DFT results

Si2Ta (P6222), suspended (10-10)-oriented film, 0.78 nm in thickness,, 11 atomic layers, both faces Si-terminated and cut 0.66 Å above the next Si layer; PBEsol on rescaled r2SCAN geometries (remark: this method missed its lab check on elements' work functions); work function: 4.48 eV
Al3Pt2 (P-3m1), suspended (10-10)-oriented film, 1.17 nm in thickness,, 10 atomic layers, both faces Al-terminated; r²SCAN (remark: this method missed its lab check on elements' work functions); work function: 3.87 eV
initially clean Nb(110) after adsorption of 6.5 H atoms per nm², 0.92 nm² cell; r2SCAN+rVV10 (remark: this method missed its lab check on level shifts); work function: 4.51 eV; work function change relative to the unmodified surface: -0.18 eV
Al2Cu (I4/mcm), suspended (100)-oriented film, 0.8 nm in thickness,, 8 atomic layers, both faces Al-terminated and cut 1.09 Å above the next Al layer, with 3.5 O atoms/nm² adsorbed in an ordered layer on the top face; PBEsol on rescaled r2SCAN geometries (remark: this method missed its lab check on elements' work functions; partly reconstructed from the ideal cut); electron work function W, mean of the top and bottom sides: 4.26 eV
Al3Cu2 (P-3m1), free-standing wire, 0.56 nm across and running along [2-1-10],, 7 atoms per repeat, as Al4Cu3; RPBE on rescaled r2SCAN geometries (remark: this method missed its lab check on elements' work functions); work function: 4.16 eV
an adlayer of atomic Cl on Al-terminated Ni2Al3(10-11), 1.21 nm² cell; rev-vdW-DF2; work function Φ at 0.8 nm⁻²: 4.06 eV; mean Bader charge per adsorbate at 0.8 per nm²: -0.88 e; work function Φ at 4.1 nm⁻²: 4.84 eV; mean Bader charge per adsorbate at 4.1 per nm²: -0.85 e; work function Φ at 5.8 nm⁻²: 5.05 eV; mean Bader charge per adsorbate at 5.8 per nm²: -0.83 e
Rh (Fm-3m), suspended (110)-oriented film, 1.21 nm in thickness,, 9 atomic layers, with 9.8 N atoms/nm² adsorbed in an ordered layer on the top face; RPBE on rescaled r2SCAN geometries (remark: this method missed its lab check on elements' work functions); electron work function W, mean of the top and bottom sides: 4.70 eV
initially bare Mo(211), after adsorbing 1.0 N per nm², 0.97 nm² cell; r2SCAN+rVV10 (remark: r2SCAN+rVV10's magnetism here may be an artefact; this method missed its lab check on level shifts); work function: 4.27 eV; work function change relative to the unmodified surface: 0.08 eV
Pt2Si (I4/mmm), free-standing wire, 0.65 nm across and running along [110],, 12 atoms per repeat, as Pt8Si4; PBEsol on rescaled r2SCAN geometries (remark: this method missed its lab check on elements' work functions; partly reconstructed from the ideal cut; counted from a Fermi level inside its gap); work function: 4.91 eV
initially clean NiSi(010) (Pnma setting, b the shortest axis) after adsorption of 7.1 O/nm², 1.13 nm² cell; r2SCAN+rVV10 (remark: a rebuilt layer, which a real surface needn't reach; the starting surface has a lower form); work function: 5.49 eV; work function change relative to the unmodified surface: 0.71 eV
AlSc (Pm-3m), suspended (110)-oriented film, 2.39 nm in thickness,, 10 atomic layers; r²SCAN (remark: this method missed its lab check on elements' work functions); work function: 3.63 eV
PdSi (Pnma), free-standing wire, 0.43 nm across and running along [001],, 6 atoms per repeat, as Pd3Si3; RPBE on rescaled r2SCAN geometries (remark: this method missed its lab check on elements' work functions; partly reconstructed from the ideal cut; counted from a Fermi level inside its gap); work function: 4.26 eV
Si2V (P6222), suspended (10-10)-oriented film, 1.13 nm in thickness,, 17 atomic layers, both faces Si-terminated and cut 0.64 Å above the next Si layer; r²SCAN (remark: this method missed its lab check on elements' work functions; magnetic here, unlike the bulk, perhaps spuriously); work function: 4.42 eV
Al3Os2 (I4/mmm), suspended (110)-oriented film, 1.76 nm in thickness,, 8 atomic layers; r²SCAN (remark: this method missed its lab check on elements' work functions); work function: 4.87 eV
adsorbed layer of P atoms on Al/Ru-terminated RuAl(110), 1.01 nm² cell; rev-vdW-DF2 (remark: at best metastable in rev-vdW-DF2; a forced packing, past saturation); work function Φ at 17.8 nm⁻²: 4.56 eV; mean Bader charge per adsorbate at 17.8 per nm²: -0.17 e
initially clean Ir(100) after adsorption of 0.9 I atoms per nm², 1.18 nm² cell; RPBE//r2SCAN+rVV10 (remark: r2SCAN+rVV10 missed its lab check on level shifts); work function: 4.91 eV; work function change relative to the unmodified surface: -0.49 eV
TiSi2 (Fddd), free-standing 2.98 nm thick (001) film, with a the shortest axis and c the longest, 14 atomic layers, with 5.1 H atoms/nm² adsorbed in an ordered layer on the top face; RPBE on rescaled r2SCAN geometries (remark: this method missed its lab check on elements' work functions); electron work function W, mean of the top and bottom sides: 3.68 eV
AuAl2 (Fm-3m), free-standing 0.59 nm diameter [100] nanowire, 9 atoms per repeat, as Al6Au3; PBEsol on rescaled r2SCAN geometries (remark: this method missed its lab check on elements' work functions; partly reconstructed from the ideal cut; run without spin, though it may be magnetic); work function: 4.02 eV
Ag (Fm-3m), suspended (111)-oriented film, 1.19 nm in thickness,, 5 atomic layers, with 6.9 O atoms/nm² adsorbed in an ordered layer on the top face; r²SCAN (remark: this method missed its lab check on elements' work functions; magnetic here, unlike the bulk, perhaps spuriously); electron work function W, mean of the top and bottom sides: 5.49 eV
Al3Ru2 (I4/mmm), suspended (110)-oriented film, 1.09 nm in thickness,, 5 atomic layers; r²SCAN (remark: this method missed its lab check on elements' work functions); work function: 4.61 eV
NZr (Fm-3m), suspended (100)-oriented film, 2.98 nm in thickness,, 13 atomic layers; r²SCAN (remark: this method missed its lab check on elements' work functions); work function: 2.13 eV
an adlayer of Cp on Si-terminated Mo5Si3(110), 1.68 nm² cell; rev-vdW-DF2; work function Φ at 4.2 nm⁻²: 4.32 eV; mean Bader charge per adsorbate at 4.2 per nm²: -0.78 e; work function Φ at 4.8 nm⁻²: 4.07 eV; mean Bader charge per adsorbate at 4.8 per nm²: -0.65 e; work function Φ at 6.0 nm⁻²: 4.20 eV; mean Bader charge per adsorbate at 6.0 per nm²: -0.54 e
Ni2Si (Pnma), free-standing wire, 0.81 nm across and running along [100],, 24 atoms per repeat, as Ni16Si8; RPBE on rescaled r2SCAN geometries (remark: this method missed its lab check on elements' work functions; partly reconstructed from the ideal cut); work function: 4.65 eV
atomic-N-covered Al/Cu-terminated η2-CuAl(001) surface (axes b < c < a), 1.23 nm² cell; rev-vdW-DF2 (remark: the surface itself rearranges; may be far too high, as forms that rebuild the surface were set aside); work function Φ at 8.1 nm⁻²: 4.29 eV; mean Bader charge per adsorbate at 8.1 per nm²: -2.03 e
NTa (Fm-3m), suspended (100)-oriented film, 3.08 nm in thickness,, 14 atomic layers; RPBE on rescaled r2SCAN geometries (remark: this method missed its lab check on elements' work functions; partly reconstructed from the ideal cut); work function: 2.97 eV
initially clean Au(100) after adsorption of 17.8 F atoms per nm², 1.34 nm² cell; RPBE//r2SCAN+rVV10 (remark: a rebuilt layer, which a real surface needn't reach; r2SCAN+rVV10 missed its lab check on level shifts); work function: 7.58 eV; work function change relative to the unmodified surface: 2.73 eV
initially bare NbN(100), after replacing 10.3 N per nm² by O, 0.78 nm² cell; rev-vdW-DF2//r2SCAN+rVV10 (remark: a rebuilt layer, which a real surface needn't reach); work function: 4.32 eV; work function change relative to the unmodified surface: 0.76 eV
adlayer of PtCp on Pt(111), 1.69 nm² cell; rev-vdW-DF2; work function Φ at 0.6 nm⁻²: 4.87 eV; mean Bader charge per adsorbate at 0.6 per nm²: 0.42 e; work function Φ at 1.2 nm⁻²: 4.30 eV; mean Bader charge per adsorbate at 1.2 per nm²: 0.33 e; work function Φ at 2.4 nm⁻²: 3.86 eV; mean Bader charge per adsorbate at 2.4 per nm²: 0.11 e
TiN(100) surface carrying 2.8 adsorbed sulfur atoms per nm², with no adsorbates beforehand, 0.71 nm² cell; rev-vdW-DF2//r2SCAN+rVV10 (remark: a rebuilt layer, which a real surface needn't reach); work function: 5.88 eV; work function change relative to the unmodified surface: 2.69 eV